Q: What does r2SCAN give for Zn2HgMg3S6 (space group P1) (P1 configuration, 47% heteroatomic pairs)?
A: The theoretical band gap is 2.53 eV.

Task: estimate the WC result for PdTa (space group P4/nmm).
Answer: density of states within about 0.2 eV of the Fermi level 0.573 states/eV per atom and mean Fermi velocity 4.636 10⁵ m/s